{"compound": "YNiGe", "space_group": "P63/mmc", "method": "PBEsol", "enthalpy of formation [eV/atom]": -0.81}
{"compound": "C16H12S2", "space_group": "P21, #4", "method": "SevenNet-l3i5+D3(BJ) (machine-learned potential)", "enthalpy of formation [eV/atom]": -0.04}
{"compound": "Hf3Cu", "space_group": "P4/mmm, #123", "method": "r2SCAN+rVV10", "enthalpy of formation [eV/atom]": -0.08}
{"compound": "AgCd2AlSe4", "space_group": "I-42m", "method": "PET-MAD-S 1.6+D3(BJ) (machine-learned potential)", "enthalpy of formation [eV/atom]": -0.73}